Calculated properties

tetragonal BaYPt2 (P4/mmm) | PET-MAD-S 1.6 (machine-learned potential) | Voigt–Reuss–Hill shear modulus 25.89 GPa | E_Hill 68.87 GPa | elastic modulus C11 105.2 GPa | elastic modulus C12 48.87 GPa | elastic modulus C13 43.18 GPa | elastic modulus C33 127.2 GPa
tetragonal BaAl2AgSi (I4mm) | PET-OMAD-S (machine-learned potential) | Voigt–Reuss–Hill shear modulus 39.54 GPa | E_Hill 97.89 GPa | elastic modulus C11 101.7 GPa | elastic modulus C12 41.92 GPa | elastic modulus C13 43.87 GPa | elastic modulus C33 97.28 GPa
CaPtPb2O6 (Cmmm) | DFT (PBEsol) | Voigt–Reuss–Hill shear modulus 47.89 GPa | E_Hill 126.7 GPa | Poisson's ratio νH in the Hill approximation 0.323 | isotropic aggregate VP 4.572 km s⁻¹ | S-wave velocity of the polycrystalline material 2.339 km s⁻¹ | Debye temperature from elastic constants 322.6 K
CsRbBr4 (C2/m) | DFT (PBEsol) | Voigt–Reuss–Hill shear modulus 3.18 GPa | E_Hill 8.67 GPa | max. Γ phonon freq. (computed cell) 213.0 1/cm | mixing enthalpy with respect to C2/m CsBr2 and C2/m RbBr2 2.322 meV atom⁻¹ | Poisson's ratio νH in the Hill approximation 0.362 | isotropic aggregate VP 2.043 km s⁻¹